Simulation summary

- the reaction Ru(CO)4* + O* → Ru(CO)3* + CO2* on Ru(0001): rev-vdW-DF2 (remark: this method missed its lab check; only an estimate, as no saddle converged) activation barrier from the separately adsorbed reactants 1.75 eV